Relaxed structures from a DFT study of the aqueous cleavage of the In-As bond of In(OH)2(H2O)-AsH2 (a cluster model of InAs) by acid hydrolysis with H3O⁺; 2 further explicit waters, hydrolysis

They can include metastable forms and fragments. Learned potentials proposed many of the starting structures.

The reactants' complex (1 As, 13 H, 1 In and 6 O atoms, charge +1, singlet), relaxed in B3LYP-D4 in a continuum of water:
21
pbc="F F F"
O -0.268 2.116 0.542
In 0.349 0.274 1.623
O -1.313 -0.762 0.949
O 1.003 -1.437 -2.125
As 1.55 0.747 3.854
O 1.842 -0.193 0.025
O -1.082 1.757 -1.918
O -1.588 -0.884 -1.641
H -0.579 1.999 -0.416
H -1.404 -1.601 1.425
H 0.018 -1.351 -2.051
H 1.182 -2.39 -2.097
H 0.492 -0.027 4.637
H 2.42 -0.495 3.668
H -2.389 -1.356 -1.912
H 2.62 -0.665 0.365
H 1.527 -0.704 -0.789
H -1.369 0.808 -1.923
H -1.881 2.271 -2.113
H -1.554 -0.907 -0.631
H 0.423 2.798 0.527

The products' complex (1 As, 13 H, 1 In and 6 O atoms, charge +1, singlet), relaxed in B3LYP-D4 in a continuum of water:
21
pbc="F F F"
O -0.089 -0.358 -2.335
In -0.768 0.862 -0.848
O -1.906 2.545 -0.687
O 0.058 0.248 1.107
As 3.018 -1.033 0.099
O 1.188 2.056 -1.075
O -1.789 -1.495 2.042
O -2.586 -0.412 -0.325
H -0.727 -1.074 -2.476
H -1.386 3.317 -0.96
H -0.513 -0.426 1.56
H 0.948 -0.162 0.992
H 4.376 -1.229 0.756
H 3.575 -0.252 -1.084
H -3.402 0.11 -0.242
H 1.283 2.776 -0.429
H 1.982 1.503 -0.966
H -1.586 -2.444 2.083
H -2.464 -0.872 0.545
H 3.04 -2.368 -0.628
H -2.254 -1.291 2.87

An intermediate (1 As, 13 H, 1 In and 6 O atoms, charge +1, singlet), relaxed in B3LYP-D4 in a continuum of water:
21
pbc="F F F"
O -0.359 -2.109 0.917
In -0.01 -0.028 -0.049
O -2.018 -0.023 -0.553
O 0.283 2.032 -1.082
As 0.903 0.963 2.221
O 1.329 -0.838 -1.407
O 2.478 1.317 -2.435
O -3.026 -1.957 0.949
H 0.037 -2.179 1.801
H -2.368 0.881 -0.563
H 1.077 1.943 -1.682
H -0.465 2.258 -1.658
H 1.286 -0.057 3.248
H -0.055 1.85 2.956
H -3.489 -2.604 0.396
H 2.179 0.411 -2.133
H 1.826 -1.566 -1.003
H 2.429 1.299 -3.403
H 2.13 1.811 2.093
H -2.82 -1.185 0.347
H -1.345 -2.219 1.041

The products' complex (1 As, 13 H, 1 In and 6 O atoms, charge +1, singlet), relaxed in B3LYP-D4 in a continuum of water:
21
pbc="F F F"
O -0.343 -1.542 -0.766
In -0.825 0.406 -0.338
O -1.319 2.368 0.009
O -0.032 0.218 1.811
As 2.91 -1.432 1.28
O 1.262 1.116 -1.039
O -1.597 0.542 -2.514
O -2.939 -0.282 0.319
H 0.368 -1.832 -0.174
H -2.203 2.552 -0.344
H -2.393 1.09 -2.623
H 0.128 1.076 2.238
H 2.971 -2.877 0.807
H 4.146 -1.542 2.159
H -3.303 0.21 1.075
H 1.467 2.031 -0.783
H 1.985 0.576 -0.675
H 0.835 -0.249 1.819
H -2.975 -1.219 0.575
H 3.673 -0.892 0.078
H -1.816 -0.318 -2.911

The products' complex (1 As, 13 H, 1 In and 6 O atoms, charge +1, singlet), relaxed in B3LYP-D4 in a continuum of water:
21
pbc="F F F"
O -0.317 -1.527 -0.777
In -0.82 0.417 -0.352
O -1.31 2.388 -0.056
O -0.039 0.208 1.806
As 2.907 -1.426 1.255
O 1.258 1.154 -1.036
O -1.577 0.515 -2.536
O -2.935 -0.254 0.315
H 0.35 -1.827 -0.141
H -2.273 2.487 -0.046
H -2.36 1.078 -2.662
H 0.12 1.065 2.238
H 2.96 -2.873 0.79
H 4.156 -1.533 2.117
H -3.242 0.154 1.142
H 1.457 2.069 -0.775
H 1.986 0.617 -0.676
H 0.83 -0.256 1.811
H -2.997 -1.214 0.461
H 3.655 -0.894 0.04
H -1.811 -0.348 -2.916

The reactants' complex (1 As, 13 H, 1 In and 6 O atoms, charge +1, singlet), relaxed in B3LYP-D4 in a continuum of water:
21
pbc="F F F"
O 0.087 1.763 -0.167
In 0.277 -0.074 1.145
O -0.972 -1.389 0.134
O -1.687 0.98 2.082
As 1.805 0.21 3.204
O 1.874 -0.669 -0.482
O 0.685 0.672 -2.524
O -1.34 -1.06 -2.468
H -0.793 2.173 -0.133
H -1.82 -1.457 0.598
H -1.845 0.691 2.997
H -2.506 0.765 1.604
H 0.717 -0.304 4.144
H 2.394 -1.186 3.01
H -1.175 -1.915 -2.892
H 1.646 -0.229 -1.339
H 0.937 1.045 -3.381
H -0.07 0.038 -2.679
H 2.761 -0.351 -0.249
H -1.228 -1.225 -1.483
H 0.255 1.524 -1.12
